First-principles data

PBEsol+D3(BJ) run on β-Si3N4, (0001) face, 7.3 Å slab finished: E_vac − E_CBM = 3.94 eV [observed: Si3N4 (amorphous): electron affinity = 2.1 eV]
DFT-r2SCAN run on RbCuBr3 (Pbcn), (010) face, 12.2 Å slab (remark: not the ground state) finished: E_vac − E_CBM = 4.79 eV
DFT-PBE run on 2H-CuScO2, (11-20) face, 6.5 Å slab finished: E_vac − E_CBM = 2.22 eV
HSE06@PBE run on LiI, (001) film, about 15 Å thick finished: VBM depth below vacuum = 6.56 eV